We ran PET-OMat-S (machine-learned potential) on Sc4ZrRh5 in P4/mmm, #123 and found that its Voigt–Reuss–Hill shear modulus is 54.13 GPa, its Young's modulus (Voigt–Reuss–Hill average) is 143.5 GPa, its single-crystal elastic constant C11 is 209.6 GPa, its single-crystal elastic constant C12 is 93.28 GPa, its single-crystal elastic constant C13 is 103.6 GPa and its single-crystal elastic constant C33 is 213.5 GPa.